- rocksalt PbSe: PET-MAD-S 1.6 (machine-learned potential) highest phonon frequency at q = 0 for the cell used in the calculation 136.2 cm-1
- CaMg2Rh6Sr3 [#160]: r2SCAN highest phonon frequency at q = 0 for the cell used in the calculation 310.5 cm-1, mixing enthalpy with respect to R-3m Ca2Rh3Mg and R-3m Sr2Rh3Mg 5.169 meV/atom